When a surface Al atom (bonded to 3 O, and to C of the adsorbate; 0.1 Å below the adsorbate-free surface's top heavy atom) beside reacted InMe3 (split into C2H6In (on O) and CH3 (on Al)) on bare amorphous Al2O3 (coverage 0.90 per nm²) is calculated with PBEsol ΔSCF on r2SCAN+rVV10 geometries (remark: its lab check passed, but had no case like this; one small patch, and a learned potential made the glass; its calibration, in a metal, may not carry over; other products may be lower), the binding energy Eb of the aluminum 2p3/2 level with respect to the vacuum level of the surface without adsorbates (calibrated to one measured line) is 78.92 eV.